* polar orthorhombic Hf0.5Zr0.5O2 with Ge substituting for 6.25% of the cations, (111) film at -2% biaxial strain, one quasi-random Hf15Zr15Ge2O64 cell, uniform polarization reversal with oxygen crossing the cation planes, through Pbcm: PBEsol (remark: the same calculation in r2SCAN+rVV10 missed its lab check; real films switch at far lower fields) intrinsic E_c from the steepest slope of the path (forward) 16.0 MV/cm, intrinsic E_c from the steepest slope of the path (backward) 15.1 MV/cm
* polar orthorhombic (Pca21) HfO2 with La on 6.25% of the cation sites and compensating vacancies on 1.56% of the O sites, stress-free, one quasi-random Hf30La2O63 cell, uniform polarization reversal with oxygen crossing the cation planes, through Pbcm: PBEsol (remark: the same calculation in r2SCAN+rVV10 missed its lab check; real films switch at far lower fields) intrinsic E_c from the steepest slope of the path (forward) 17.9 MV/cm, intrinsic E_c from the steepest slope of the path (backward) 17.8 MV/cm
* wurtzite Al0.67Sc0.33N with 4.17% Zn and 4.17% Ti on the cation sublattice, stress-free, one quasi-random Al28Sc16Ti2Zn2N48 cell, uniform polarization reversal through the layered hexagonal structure: PBEsol (remark: the same calculation in r2SCAN+rVV10 missed its lab check; probably an upper bound; real films switch at far lower fields) intrinsic E_c from the steepest slope of the path (forward) 6.2 MV/cm, intrinsic E_c from the steepest slope of the path (backward) 5.5 MV/cm
* wurtzite Al0.75Sc0.25N with 2.08% Zn and 2.08% Si on the cation sublattice, stress-free, one quasi-random Al34Sc12SiZnN48 cell, uniform polarization reversal through the layered hexagonal structure: LDA (remark: the same calculation in r2SCAN+rVV10 missed its lab check; real films switch at far lower fields) intrinsic E_c from the steepest slope of the path (forward) 13.7 MV/cm, intrinsic E_c from the steepest slope of the path (backward) 12.9 MV/cm
* polar orthorhombic (Pca21) Hf0.5Zr0.5O2 with Ce on 9.38% of the cation sites, stress-free, one quasi-random Zr15Hf14Ce3O64 cell, uniform polarization reversal with oxygen crossing the cation planes, through Pbcm: PBEsol (remark: the same calculation in r2SCAN+rVV10 missed its lab check; real films switch at far lower fields) intrinsic E_c from the steepest slope of the path (forward) 15.4 MV/cm, intrinsic E_c from the steepest slope of the path (backward) 15.4 MV/cm
* substoichiometric polar Pca2_1 Hf0.5Zr0.5O2 with uncompensated oxygen vacancies occupying 1.56% of the O sublattice, stress-free, one quasi-random Hf16Zr16O63 cell, uniform polarization reversal through the tetragonal structure: r2SCAN (remark: the same calculation in r2SCAN+rVV10 missed its lab check; real films switch at far lower fields) intrinsic E_c from the steepest slope of the path (forward) 14.3 MV/cm, intrinsic E_c from the steepest slope of the path (backward) 13.9 MV/cm
* polar orthorhombic Hf0.5Zr0.5O2 (space group Pca2_1) with 12.5% of the cations replaced by Nb and 6.25% of the anions replaced by N, stress-free, one quasi-random Hf14Zr14Nb4O60N4 cell, uniform polarization reversal through the tetragonal structure: r2SCAN+rVV10 (remark: this method missed its lab check; the tetragonal structure is distorted; real films switch at far lower fields) intrinsic E_c from the steepest slope of the path (forward) 12.2 MV/cm, intrinsic E_c from the steepest slope of the path (backward) 14.0 MV/cm
* polar orthorhombic (Pca21) HfO2 with Mg on 3.12% of the cation sites and compensating vacancies on 1.56% of the O sites, (001) film at +3% biaxial strain, one quasi-random Hf31MgO63 cell, uniform polarization reversal with the polar and spacer layers swapping roles: r2SCAN+rVV10 (remark: this method missed its lab check; the path passes a structure below both polar states; real films switch at far lower fields) intrinsic E_c from the steepest slope of the path (forward) 35.9 MV/cm, intrinsic E_c from the steepest slope of the path (backward) 32.0 MV/cm
* wurtzite GaN with Ca on 4.17% of the cation sites and Ti on 4.17% of the cation sites, stress-free, one quasi-random Ga44Ca2Ti2N48 cell, uniform polarization reversal through the layered hexagonal structure: r2SCAN+rVV10 (remark: this method missed its lab check; real films switch at far lower fields) intrinsic E_c from the steepest slope of the path (forward) 37.5 MV/cm, intrinsic E_c from the steepest slope of the path (backward) 37.1 MV/cm
* orthorhombic Pca2_1 ZrO2:Al (6.25% of cation sites) with compensating vacancies on 1.56% and additional uncompensated vacancies on 1.56% of the O sites, stress-free, one quasi-random Zr30Al2O62 cell, uniform polarization reversal with oxygen crossing the cation planes, through Pbcm: r2SCAN (remark: the same calculation in r2SCAN+rVV10 missed its lab check; real films switch at far lower fields) intrinsic E_c from the steepest slope of the path (forward) 15.2 MV/cm, intrinsic E_c from the steepest slope of the path (backward) 13.1 MV/cm
* wurtzite Al0.75Sc0.25N with 4.17% Ca and 4.17% Zr on the cation sublattice, stress-free, one quasi-random Al32Sc12Zr2Ca2N48 cell, uniform polarization reversal through the layered hexagonal structure: PBEsol (remark: the same calculation in r2SCAN+rVV10 missed its lab check; real films switch at far lower fields) intrinsic E_c from the steepest slope of the path (forward) 10.8 MV/cm, intrinsic E_c from the steepest slope of the path (backward) 9.1 MV/cm
* polar orthorhombic (Pca21) HfO2 with Si on 6.25% of the cation sites, (001) film at -3% biaxial strain, one quasi-random Hf30Si2O64 cell, uniform polarization reversal with oxygen crossing the cation planes, through Pbcm: LDA (remark: the same calculation in r2SCAN+rVV10 missed its lab check; real films switch at far lower fields) intrinsic E_c from the steepest slope of the path (forward) 24.1 MV/cm, intrinsic E_c from the steepest slope of the path (backward) 23.8 MV/cm
* polar orthorhombic (Pca21) ZrO2 with Y on 6.25% of the cation sites and compensating vacancies on 1.56% of the O sites, stress-free, one quasi-random Zr30Y2O63 cell, uniform polarization reversal with oxygen crossing the cation planes, through Pbcm: r2SCAN+rVV10 (remark: this method missed its lab check; real films switch at far lower fields) intrinsic E_c from the steepest slope of the path (forward) 15.3 MV/cm, intrinsic E_c from the steepest slope of the path (backward) 14.1 MV/cm
* polar orthorhombic (Pca21) Hf0.5Zr0.5O2 with La on 6.25% of the cation sites and compensating vacancies on 1.56% of the O sites, (111) film at +3% biaxial strain, one quasi-random Hf15Zr15La2O63 cell, uniform polarization reversal with oxygen crossing the cation planes, through Pbcm: r2SCAN (remark: the same calculation in r2SCAN+rVV10 missed its lab check; real films switch at far lower fields) intrinsic E_c from the steepest slope of the path (forward) 14.1 MV/cm, intrinsic E_c from the steepest slope of the path (backward) 17.1 MV/cm
* polar orthorhombic (Pca21) ZrO2 with Y on 6.25% of the cation sites and compensating vacancies on 1.56% of the O sites, (111) film at -1% biaxial strain, one quasi-random Zr30Y2O63 cell, uniform polarization reversal with oxygen crossing the cation planes, through Pbcm: PBEsol (remark: the same calculation in r2SCAN+rVV10 missed its lab check; real films switch at far lower fields) intrinsic E_c from the steepest slope of the path (forward) 15.2 MV/cm, intrinsic E_c from the steepest slope of the path (backward) 14.1 MV/cm
* polar orthorhombic (Pca21) Hf0.5Zr0.5O2 with Y on 6.25% of the cation sites, Ce on 3.12% of the cation sites and compensating vacancies on 1.56% of the O sites, stress-free, one quasi-random Zr15Hf14Y2CeO63 cell, uniform polarization reversal through the tetragonal structure: LDA (remark: the same calculation in r2SCAN+rVV10 missed its lab check; real films switch at far lower fields) intrinsic E_c from the steepest slope of the path (forward) 8.9 MV/cm, intrinsic E_c from the steepest slope of the path (backward) 6.1 MV/cm